We ran LAK on r2SCAN geometries on an O atom (bonded to 1 In and 3 Zn; 3.74 Å from the defect) at interstitial H (charge -1; as H on metal; nearest metals Zn at 1.6 Å, Zn at 1.7 Å, Zn at 2.6 Å, Zn at 2.6 Å and Zn at 2.8 Å) in amorphous In-Zn oxide (In:Zn = 1:3) (remark: such values missed their lab check; a learned potential made the glass; usually not the lowest form at this charge; includes a lasting rearrangement of the glass) and found that its oxygen-17 quadrupolar coupling C_Q is -3.85 MHz.

When the reaction SiCl2F* → SiClF* + Cl* on Si-terminated C49-TiSi2(021) (axes a < c < b) is calculated with rev-vdW-DF2 (remark: not checked against measurements), the energy of reaction with all species adsorbed separately is -0.57 eV.

We ran r2SCAN+rVV10 on the reaction SiHCl(g) → SiHCl* (addition to dangling bonds; one Si atom bonds to the bare site) at a bare Si atom on otherwise H-saturated 4H-SiC(0001) (neighbouring Si site occupied by H, cell area 0.98 nm²) (remark: this method missed its lab check on barriers; no saddle was found) and found that its E_a from the start of the path is 0.00 eV.

When a Si atom (in Cl2Si; bonded to 2 Cl, and to 3 Rh of the surface; one of 2 alike) of reacted Si2Cl6 (split into 2 × Cl2Si (on Rh) and 2 × Cl (on Rh)) on adsorbate-free Rh(111) (adsorbed at a surface density of 1.01 × 10¹⁴ per cm²) is calculated with PBEsol ΔSCF on r2SCAN+rVV10 geometries (remark: not checked against measurements; other products may be lower), the Si 2p3/2 core-electron binding energy shift (ΔCEBE) from Si attached to 3 Cl and another Si in an isolated Si₂Cl₆ molecule, with the adsorbate-free slab's work function added is -3.18 eV.

We ran scalar-relativistic ωB97M-V on the B + Zr system (two neutral atoms in free space) (ΔE = E_pair − ΣE_atom, lowest electronic state identified) (remark: not checked against measurements) and found that its interatomic potential at 0.9 Å is 59.18 eV, its interatomic potential at 1 Å is 35.29 eV, its interatomic potential at 1.1 Å is 20.84 eV, its interatomic potential at 1.2 Å is 11.77 eV, its interatomic potential at 1.3 Å is 6.194 eV and its interatomic potential at 1.4 Å is 2.708 eV.

When the reaction O-MoF5* + H2O → O-MoF4(OH)* + HF (co-reactant's ligand exchange; following O-H* + MoF6 → O-MoF5* + HF; the grafted Mo is bonded to two O of the surface) on monoclinic HfO₂(1̄11) ALD starting surface with 2.3 terminal hydroxyls and 2.3 bridging hydroxyls (OH) per nm² (slab model with a 1.31 nm² lateral cell) is calculated with ωB97M-V//r2SCAN+rVV10 (remark: not checked against measurements; the reference surface relaxed to a lower form), the adsorption energy before reaction (negative if bound) is -1.36 eV, the energy change on going from the separated reactants to the separated products is 0.26 eV, the reaction energy from separated reactants to separated products, best site found is 0.10 eV, the reaction energy excluding product desorption (separated reactants to adsorbed products) is -0.35 eV and the energy needed to release the adsorbed product into the gas phase is 0.61 eV.

We ran a mean-field microkinetic model on rev-vdW-DF2 (worse than guessing on published processes) on thermal ALD of Ru on Ru(0001) from Ru(cymene)(tmm), then O3 (doses: 10 Pa for 2 s then 100 Pa for 10 s, with 5 s purges, cymene: p-cymene, tmm: trimethylenemethane) (remark: this model missed its lab check; the model has no sink for the precursor's carbon, so any that stays limits growth; no sign that the precursor is stable; rests on which adsorbates are assumed to crowd each other; the precursor may go on decomposing, so the real window may end far lower; the film may be impure) and found that its upper temperature limit of the ALD window (scanned from 50 to 400 °C) is 400 °C.

We ran r2SCAN on r2SCAN+rVV10 geometries on the reaction P=O + HF → P(F)-OH of one molecule with one P=O bond in PSG with a 1:8 P:Si atomic ratio (modeled as Si₃₂P₄O₇₄) (via the lowest-energy TS located among the bonds studied) (remark: barely checked against measurements; the glass is a bond-switching model; probably about 0.2 eV too low, to judge by coupled cluster on molecules) and found that its E_TS − E(lowest state of the molecule beside the bond) is 0.63 eV.

When the gas-phase reaction SnEt4 + NH3 → SnEt3(NH2) + C2H6 is calculated with transition-state theory on ωB97M-V//PBE0-D3(BJ) (remark: not checked against measurements; the barrier from the reactants' complex may be much higher), the log10 of the pseudo-first-order rate constant in s⁻¹ at 100 Pa of co-reactant and 200 °C is -16.4, the log10 of the pseudo-first-order rate constant in s⁻¹ at 100 Pa of co-reactant and 300 °C is -13.0 and the log10 of the pseudo-first-order rate constant in s⁻¹ at 100 Pa of co-reactant and 400 °C is -10.6.

We ran r2SCAN+rVV10 on the reaction Hf* + 4 F* + 3 Hhfac(g) → Hf vacancy + HfF(hfac)3(g) + 3 HF(g) at a top Hf atom (originally bonded to already come out onto the surface, 6.3 Å from its site, and has 6 F) on fluorinated (1̄11) facet of m-HfO₂ carrying 18.3 F per square nanometre (restructured surface, 1.31 nm² supercell) (remark: this method missed its lab check on which materials etch; the surface has many rebuilt forms, and lower ones may exist; the surface is metastable, as it has a lower form) and found that its overall reaction energy, normalised to the number of atoms removed is 2.25 eV.

We ran PBEsol on HSE06 geometries on a nearest-neighbor N(O)–C(Si) pair in low quartz (silica) (charge 0, spin 1/2, about C1 symmetry, nucleus: O with 1 C at 1.39 Å and 1 Si at 1.64 Å, 2.26 Å from the atom with the most spin) and found that its ¹⁷O A_iso is -26.7 MHz, its electron–nuclear dipolar coupling constant T for ¹⁷O (A∥ = A_iso + 2T) is -13.2 MHz, its ¹⁷O quadrupolar coupling constant C_Q is -9.54 MHz and its Voronoi spin population of the atom is 0.076 electrons.

When the gas-phase dissociative electron attachment e⁻ + AsMe2(NCO) → AsMe2 + NCO⁻ is calculated with B2GP-PLYP-D3(BJ)//ωB97X-D3(BJ) (remark: not checked against measurements), the thermochemical threshold at 0 K is 0.02 eV.

When HCl-mediated Si–N bond cleavage in the Si(NHSiH₃)₂(OH)-NHSiH₃ cluster model of SiN_x in water (3 extra explicit H2O, [preassociated etchant] = 1 M, associative mechanism) is calculated with ωB97M-V/C-PCM//B3LYP-D4 (remark: this method missed its lab check; ωB97M-V's Si-N barriers are far below those from measured etch rates), the overall free-energy barrier ΔG‡ (25 °C, largest climb from the reactants or any earlier minimum) is 44.3 kJ/mol and the log10 k (Eyring, per bond, k in s⁻¹, 25 °C, 1 M preassociated etchant) is 5.0.

When an N atom (bonded to 3 F, and to Ti of the surface) of intact adsorbed NF3 on bare (100) face of TiN (adsorbed at a surface density of 0.86 × 10¹⁴ per cm²) is calculated with RPBE ΔSCF on r2SCAN+rVV10 geometries (remark: its lab check passed, but had no case like this; at best metastable, as a reacted form is lower), the N 1s core-level binding energy relative to E_F (calibrated against one experimental peak) is 404.73 eV and the binding energy offset of the nitrogen 1s photoemission peak from the substrate's own peak is 7.51 eV.

When the etch step (*Si)2(*SiH)SiF + H2O2(g) → (*Si)2SiF(OH) + *SiH(OH) (H2O2 breaking the Si-Si dimer bond) on Si(100)-(2×1), with one H on each dimer atom (1.18 nm² cell) is calculated with HSE06-D3(BJ)//r2SCAN+rVV10 (remark: r2SCAN+rVV10 missed its lab check on barriers; a higher saddle may lie on the way; a lower path may exist; a structure isn't fully relaxed; other bonds change too), the E_a (relative to an intermediate) is 1.97 eV, the energy of the transition state relative to the isolated reactants is 1.40 eV and the reverse barrier from an intermediate is 6.99 eV.

We ran r2SCAN ΔSCF on r2SCAN+rVV10 geometries on an F atom (in CHF2; bonded to C; one of 2 alike) of reacted CF2 (turned into CH2F2O (with H2O from the slab, with no bond to the surface)) on amorphous Al₂O₃ with a surface OH density of 7.2 nm⁻² (adsorbed at a surface density of 0.90 × 10¹⁴ per cm²) (remark: not checked against measurements; one small patch, and a learned potential made the glass; the surface is metastable, as it has a lower form; other products may be lower) and found that its F 1s core-level shift with respect to C-bound F in gaseous CF₂ is -2.03 eV, its F 1s BE shift, initial-state part (reference: F bonded to C in gas-phase CF₂) is -0.94 eV and its F 1s final-state shift (screening part only) vs. C-bonded F in CF₂(g) is -1.09 eV.

We ran PBEsol (partly with r2SCAN force constants) + T-matrix and Boltzmann transport on a C(In) center in ZB indium phosphide (neutral, off-center C, 1 unpaired electron, defect concentration 1×10²⁰ cm⁻³) (remark: the same calculation in r2SCAN missed its lab check; leaves out scattering by the defect's spin or reorientation) and found that its ⟨τ_ph-def⁻¹⟩ at 0.5 THz (mass difference only) is 0.045 ns⁻¹, its ⟨τ_ph-def⁻¹⟩ at 1 THz (mass difference only) is 0.80 ns⁻¹, its ⟨τ_ph-def⁻¹⟩ at 1.5 THz (mass difference only) is 5.5 ns⁻¹, its ⟨τ_ph-def⁻¹⟩ at 2 THz (mass difference only) is 27 ns⁻¹ and its ⟨τ_ph-def⁻¹⟩ at 3 THz (mass difference only) is 210 ns⁻¹.

We ran r2SCAN+rVV10 on hydroxylated rutile SnO2(110), with 4.7 terminal OH and 4.7 bridging OH per nm², after replacing 4.7 OH per nm² by F (periodic surface cell, 1.29 nm² in area) (remark: sensitive to the slab's thickness) and found that its change in vacuum level on surface modification, aligned to the potential in the slab interior is 1.14 eV.

When magnesium-doped wurtzite ZnO (50% of cation sites) ((0001) thin film, -3% epitaxial strain, one Zn₂₄Mg₂₄O₄₈ SQS supercell, lowest unconstrained path found for ferroelectric switching of 48 f.u.) is calculated with HSE06 on r2SCAN+rVV10 geometries (remark: not checked against measurements), the polarization reversal barrier is 57.5 meV per formula unit.

When the gas-phase dissociation Co(CO)2(NO)(CNMe)⁺ → Co(CO)(NO)(CNMe)⁺ + CO (CNMe: methyl isocyanide) is calculated with ωB97M-V//ωB97X-D3(BJ) (remark: not checked against measurements; far from the other functionals; spin-contaminated), the energy of dissociation at 0 K is 0.83 eV.

We ran DFT-PBEsol on Hf₀.₅Zr₀.₅O₂:Te (Pca2₁, Te on 12.5% of cation sites) (zero external stress, one special quasi-random Hf₁₄Zr₁₄Te₄O₆₄ cell, domain-wall-free switching with interchange of the spacer and polar layers) (remark: the same calculation in r2SCAN+rVV10 missed its lab check; another path to the same state is lower; real films switch at far lower fields) and found that its ideal coercive field from the steepest point of the switching energy profile, forward is 17.2 MV/cm and its intrinsic coercive field for backward switching, from the steepest slope of the energy path is 15.1 MV/cm.

When the reaction Ru(C6H6)(chd) → C12H13Ru* + H* (by C-H scission; Ru(C6H6)(chd) = (benzene)(1,3-cyclohexadiene)ruthenium) on bare W(110) (1.13 nm² cell) is calculated with rev-vdW-DF2//r2SCAN+rVV10 (remark: not checked against measurements), the ΔE_rxn (separated reactants → adsorbed products, surface annealed) is -5.14 eV.

When perovskite SrTiO₃:Ba (4 Ba_Sr per 8 f.u.) (one quasi-random cell, (111) film at +2% biaxial strain, space group Cc) is calculated with DFT-PBEsol (remark: not checked against measurements; for one orientation of the dopants), the calculated energy gap is 2.3 eV.

When the reaction AlCpI* → Al(Cp)* + I* on Al/Rh-terminated RhAl(110) is calculated with RPBE//rev-vdW-DF2 (remark: the barrier may be far too high, as the path may not begin at the reactant's lowest pose), the forward barrier E_a,fwd, referenced to the adsorbed reactant is 0.20 eV.